Relaxed structures from a DFT study of the reaction Ni(CH2CHCH2)2* → Ni(CH2CHCH2)* + CH2CHCH2* on Al/Ni-terminated NiAl(110) precovered with 5.3 C2H5 per nm²

They can include metastable forms and reference structures, such as a clean host or a free molecule. Learned potentials proposed many of the starting structures, and made any amorphous part.

A slab (Al32C10H25Ni32), relaxed in rev-vdW-DF2 with the first 32 atoms held:
99
Lattice="9.9787 0 0 -3.3262 9.408 0 0 0 27.5" pbc="T T F"
Ni 0 0 6
Al 2.495 0 6
Ni 4.989 0 6
Al 7.484 0 6
Al -0.832 2.352 6
Ni 1.663 2.352 6
Al 4.158 2.352 6
Ni 6.652 2.352 6
Ni -1.663 4.704 6
Al 0.832 4.704 6
Ni 3.326 4.704 6
Al 5.821 4.704 6
Al -2.495 7.056 6
Ni 0 7.056 6
Al 2.495 7.056 6
Ni 4.989 7.056 6
Al 0.832 1.176 8.037
Ni 3.326 1.176 8.037
Al 5.821 1.176 8.037
Ni 8.316 1.176 8.037
Ni 0 3.528 8.037
Al 2.495 3.528 8.037
Ni 4.989 3.528 8.037
Al 7.484 3.528 8.037
Al -0.832 5.88 8.037
Ni 1.663 5.88 8.037
Al 4.158 5.88 8.037
Ni 6.653 5.88 8.037
Ni -1.663 8.232 8.037
Al 0.832 8.232 8.037
Ni 3.326 8.232 8.037
Al 5.821 8.232 8.037
Ni 4.981 0.016 9.991
Al -0.793 2.343 10.036
Al 5.841 4.675 10.048
Al -2.459 7.045 10.035
Al 2.512 7.043 10.018
Al 4.181 9.393 9.985
Ni 1.707 2.309 10.058
Al 4.176 2.338 10.079
Ni 6.706 2.368 10.081
Al 0.844 4.654 10.076
Ni 3.386 4.725 10.086
Ni -0.008 7.005 10.064
Ni 4.986 7.02 10.054
Ni -3.28 9.392 10.051
Al -0.794 9.383 10.09
Ni -1.625 4.674 10.189
Ni 8.32 1.099 11.891
Ni 1.724 5.87 11.912
Ni 6.636 5.896 11.871
Ni 3.363 8.247 11.897
Al 5.856 1.113 12.042
Ni 5.012 3.507 11.997
Ni -1.647 8.192 12.04
Al 0.922 8.206 12.028
Al 0.901 1.136 12.107
Ni 0.012 3.356 12.096
Al 2.535 3.528 12.067
Al 5.823 8.22 12.072
Ni 3.385 1.136 12.187
Al 7.511 3.489 12.253
Al -0.735 5.838 12.272
Al 4.165 5.921 12.501
C -0.078 2.285 13.917
H 5.397 3.681 13.863
H -1.767 7.889 13.902
C -1.273 6.872 14.017
H 8.978 1.69 14.058
C 6.504 3.544 14.055
C 3.362 0.984 14.232
H 0.716 1.556 14.216
H -2.107 6.292 14.45
H 2.537 0.3 14.484
H 4.278 0.46 14.548
H 6.755 4.515 14.519
C 3.992 6.047 14.549
H 6.42 1.42 14.647
H 0.736 7.555 14.624
H 2.348 2.863 14.745
H 2.927 5.827 14.745
H 3.78 8.216 14.777
H -0.95 4.035 14.893
H 0.811 4.071 14.851
C 3.217 2.265 15.045
H 4.087 2.922 14.956
C -0.053 3.406 14.971
H 4.568 5.228 15.009
C -0.14 7.032 15.044
H 5.435 7.635 15.011
C 6.638 2.412 15.083
C 4.374 7.383 15.188
H 0.223 6.056 15.391
H 7.652 2.355 15.496
H 5.951 2.552 15.934
H -0.471 7.604 15.928
H -0.021 2.984 15.993
H 3.089 2.035 16.121
H 4.223 7.371 16.283
